tetragonal ordered Sn0.5Ge0.25Si0.25 (P-4m2, No. 115), -0.5% biaxial strain in the (001) plane by PBE+D3 -> energy relative to the unstrained cell 0.374 meV/atom, mean in-plane stress, positive in tension -0.434 GPa
monoclinic Ga2Al2N3As (Pm, No. 6), -2% uniaxial strain along [100] by PET-OMAD-S (machine-learned potential) -> energy relative to the unstrained cell 3.437 meV/atom, uniaxial stress, positive in tension -4.148 GPa
rhombohedral ordered LiTa0.5Nb0.5O3 (R3, No. 146), +0.5% biaxial strain in the (11-20) plane by DFT-PBE -> energy relative to the unstrained cell 0.301 meV/atom, mean in-plane stress, positive in tension 1.214 GPa
NaH4N3C3O4 (P-1), +2% uniaxial strain along [001] by PBE+D3(BJ) -> energy relative to the unstrained cell 0.830 meV/atom, uniaxial stress, positive in tension 1.522 GPa
LuOs2Si2 (I4/mmm), +1.5% biaxial strain in the (100) plane by PET-OMat-S (machine-learned potential) -> energy relative to the unstrained cell 6.750 meV/atom, mean in-plane stress, positive in tension 4.310 GPa
tetragonal ordered Mg0.5Cd0.5Te (P-4m2, No. 115), -2.4% uniaxial strain along [001] by DFT-PBEsol -> energy relative to the unstrained cell 1.285 meV/atom, uniaxial stress, positive in tension -0.477 GPa
orthorhombic ordered Si0.5Ge0.125Sn0.375 (Cmm2, No. 35), +0.8% biaxial strain in the (001) plane by GFN1-xTB (tight binding) -> energy relative to the unstrained cell 0.788 meV/atom, mean in-plane stress, positive in tension 0.677 GPa
anti-La2O3-type Mg3Sb2, +1% biaxial strain in the (11-20) plane by PBEsol+D3(BJ) -> energy relative to the unstrained cell 1.280 meV/atom, mean in-plane stress, positive in tension 0.813 GPa
monoclinic InAlO3 (Cm, No. 8), -1% biaxial strain in the (010) plane by DFT-PBE -> energy relative to the unstrained cell 2.371 meV/atom, mean in-plane stress, positive in tension -3.011 GPa
rhombohedral TlBiS2 (thallium bismuth sulfide) (R-3m, No. 166), -3.6% uniaxial strain along [11-20] by DFT-PBEsol -> energy relative to the unstrained cell 6.242 meV/atom, uniaxial stress, positive in tension -2.096 GPa
rhombohedral Ta2NbW2C5 (R-3m, No. 166), -1.5% biaxial strain in the (0001) plane by DFT-PBEsol -> energy relative to the unstrained cell 10.23 meV/atom, mean in-plane stress, positive in tension -10.24 GPa
rhombohedral ordered Mg0.5Zn0.5O (R-3m, No. 166), -0.8% biaxial strain in the (0001) plane by PET-OMAD-S (machine-learned potential) -> energy relative to the unstrained cell 1.474 meV/atom, mean in-plane stress, positive in tension -3.119 GPa
tetragonal La2PdCuSb4 (P-4m2, No. 115), +4.5% shear strain between [110] and [001] by PET-MAD-S 1.6 (machine-learned potential) -> energy relative to the unstrained cell 3.270 meV/atom, shear stress 0.991 GPa
trigonal ordered CdS0.5Te0.5 (P3m1, No. 156), +3% biaxial strain in the (0001) plane by DFT-r2SCAN -> energy relative to the unstrained cell 12.79 meV/atom, mean in-plane stress, positive in tension 2.194 GPa
β-tridymite SiO2 (P63/mmc), -1.2% uniaxial strain along [11-20] by PET-OMAD-S (machine-learned potential) -> energy relative to the unstrained cell 1.094 meV/atom, uniaxial stress, positive in tension -1.708 GPa
monoclinic AuCuIn2O4 (C2/m, No. 12), -0.8% uniaxial strain along [100] by DFT-PBEsol -> energy relative to the unstrained cell 0.614 meV/atom, uniaxial stress, positive in tension -1.486 GPa